Calculated properties

monoclinic Ba3Fe2O8 (No. 12); r2SCAN+U; maximum magnetic moment on an individual atom 2.35 Bohr magnetons; saturation magnetization 0.00 T; min(E_non-FM) − EFM -3 meV per magnetic atom
hexagonal La2Os2I (No. 194); r2SCAN+rVV10; theoretical density 9.15 g/cm³; formation energy ΔEcp relative to the most competing phases -42 meV atom⁻¹; E_coh per atom 6.08 eV/atom; density of states at the Fermi level 0.95 per eV per atom